compound & space group & theory & result \\
\hline
MnV4S8 & C2/m & r2SCAN & electron effective mass for density of states calculations 10 m_0; effective density of states in the conduction band at 300 K 8.1e+20 per cm³; energy separation to the next conduction band of the same spin 0.07 eV; hole mass 6.2 m_0; m$_{dh}$* 6.6 m_0; effective density of states in the valence band at 300 K 4.2e+20 per cm³ \\
Ag(AsF6)2 & P-1 & r2SCAN+rVV10 & μ$_{0M}$ 0.062 T \\